When NiLa₂O₄ (P4/nmm, no. 129) is calculated with r2SCAN+U, the maximum on-site magnetic moment is 1.58 μB, the spontaneous magnetization is 0.00 T and the FM stabilisation energy against the most favourable competing order is -77 meV per magnetic atom. As measured, NiLa2O4 (phase not stated) has an ordered moment of 1.68 μB (for Ni, neutron diffraction).
We ran r²SCAN on Fe₃Sr₂O₆Cl (Fmm2, no. 42) and found that its maximum on-site magnetic moment is 3.50 μB, its spontaneous magnetization is 0.00 T and its FM stabilisation energy against the most favourable competing order is -451 meV per magnetic atom.
When FeAgF₄ (Cmcm, no. 63) is calculated with r2SCAN+U, the maximum on-site magnetic moment is 4.03 μB, the spontaneous magnetization is 0.00 T and the FM stabilisation energy against the most favourable competing order is -93 meV per magnetic atom.
When RuMgF₆ (R3̄, no. 148) is calculated with r²SCAN, the maximum on-site magnetic moment is 1.19 μB, the spontaneous magnetization is 0.23 T and the FM stabilisation energy against the most favourable competing order is 0.0 meV per magnetic atom.
When BaMn2O2(AsO4) (I4mm) is calculated with r²SCAN, the maximum on-site magnetic moment is 2.83 μB, the spontaneous magnetization is 0.00 T, the magnitude of the spin polarisation of the Fermi-level density of states is 0.0 % and the FM stabilisation energy against the most favourable competing order is -44 meV per magnetic atom.
We ran GGA-PBE on MnMg₂LiO₄ (C2/c, no. 15) and found that its maximum on-site magnetic moment is 3.15 μB, its spontaneous magnetization is 0.00 T and its FM stabilisation energy against the most favourable competing order is -12 meV per magnetic atom.
When TaCuBa₂O₆ (Fm3̄m, no. 225) is calculated with r²SCAN, the maximum on-site magnetic moment is 0.98 μB, the spontaneous magnetization is 0.00 T and the FM stabilisation energy against the most favourable competing order is -112 meV per magnetic atom.
We ran GGA-PBE on Ni₆As (R3̄, no. 148) and found that its maximum on-site magnetic moment is 0.18 μB, its spontaneous magnetization is 0.15 T, its magnitude of the spin polarisation of the Fermi-level density of states is 46 % and its FM stabilisation energy against the most favourable competing order is 0.5 meV per magnetic atom.
When EuLiF₃ (R3̄c, no. 167) is calculated with r²SCAN, the maximum on-site magnetic moment is 6.78 μB, the spontaneous magnetization is 1.43 T and the FM stabilisation energy against the most favourable competing order is 3 meV per magnetic atom.
When In₂Mn₃O₈ (C2/m, no. 12) is calculated with r2SCAN+U, the maximum on-site magnetic moment is 3.33 μB, the spontaneous magnetization is 0.00 T and the FM stabilisation energy against the most favourable competing order is -12 meV per magnetic atom.
We ran r2SCAN+U on PdCrCl6 (R3) (remark: the magnetic order is undecided) and found that its maximum on-site magnetic moment is 2.71 μB, its spontaneous magnetization is 0.12 T and its FM stabilisation energy against the most favourable competing order is -18 meV per magnetic atom.
We ran r2SCAN+U on KTiF3 (Pnma) and found that its maximum on-site magnetic moment is 1.40 μB, its spontaneous magnetization is 0.00 T and its FM stabilisation energy against the most favourable competing order is -8 meV per magnetic atom.
When CuCrO(PO4) (C2/c) is calculated with r²SCAN, the maximum on-site magnetic moment is 2.40 μB, the spontaneous magnetization is 0.28 T and the FM stabilisation energy against the most favourable competing order is -42 meV per magnetic atom.
When NiSc₂As (Fm3̄m, no. 225) is calculated with r²SCAN, the maximum on-site magnetic moment is 0.09 μB, the spontaneous magnetization is 0.05 T, the magnitude of the spin polarisation of the Fermi-level density of states is 40 % and the FM stabilisation energy against the most favourable competing order is 0.0 meV per magnetic atom.
We ran r²SCAN on Fe2Co4AlAs (P4/mmm) and found that its maximum on-site magnetic moment is 3.13 μB, its spontaneous magnetization is 1.50 T, its magnitude of the spin polarisation of the Fermi-level density of states is 100 % and its FM stabilisation energy against the most favourable competing order is 247 meV per magnetic atom.
We ran r²SCAN on Fe2BeAl (I4/mmm) and found that its maximum on-site magnetic moment is 2.56 μB, its spontaneous magnetization is 0.00 T, its magnitude of the spin polarisation of the Fermi-level density of states is 0.0 % and its FM stabilisation energy against the most favourable competing order is -46 meV per magnetic atom.
When Mn₂ZnF₆ (Immm, no. 71) is calculated with r2SCAN+rVV10, the maximum on-site magnetic moment is 4.34 μB, the spontaneous magnetization is 0.00 T and the FM stabilisation energy against the most favourable competing order is -7.2 meV per magnetic atom.
When MnAsO₄·H₂O (C2/c, no. 15) is calculated with r2SCAN+U, the maximum on-site magnetic moment is 3.34 μB, the spontaneous magnetization is 0.00 T and the FM stabilisation energy against the most favourable competing order is -6 meV per magnetic atom.
When BeCo₃Mn₃B₂ (P6̄, no. 174) is calculated with GGA-PBE, the maximum on-site magnetic moment is 2.50 μB, the spontaneous magnetization is 1.46 T, the magnitude of the spin polarisation of the Fermi-level density of states is 31 % and the FM stabilisation energy against the most favourable competing order is 62 meV per magnetic atom.
When NpCe₃O₈ (R3̄m, no. 166) is calculated with r²SCAN (remark: the magnetic order is undecided), the maximum on-site magnetic moment is 2.59 μB, the spontaneous magnetization is 0.22 T and the FM stabilisation energy against the most favourable competing order is 0.0 meV per magnetic atom.
When Li2CrTi3O8 (P21/c) is calculated with r2SCAN+U, the maximum on-site magnetic moment is 2.39 μB, the spontaneous magnetization is 0.16 T and the FM stabilisation energy against the most favourable competing order is 8 meV per magnetic atom.
We ran r²SCAN on CrCa₃N₃ (R3̄, no. 148) and found that its maximum on-site magnetic moment is 0.98 μB, its spontaneous magnetization is 0.00 T, its magnitude of the spin polarisation of the Fermi-level density of states is 83 % and its FM stabilisation energy against the most favourable competing order is -19 meV per magnetic atom.
We ran r²SCAN on RuKF₆ (R3̄m, no. 166) and found that its maximum on-site magnetic moment is 1.62 μB, its spontaneous magnetization is 0.00 T and its FM stabilisation energy against the most favourable competing order is -3 meV per magnetic atom.
When Mn₃Co₂NiO₈ (C2/m, no. 12) is calculated with r²SCAN (remark: the magnetic order is undecided), the maximum on-site magnetic moment is 3.26 μB, the spontaneous magnetization is 0.57 T, the magnitude of the spin polarisation of the Fermi-level density of states is 100 % and the FM stabilisation energy against the most favourable competing order is -109 meV per magnetic atom.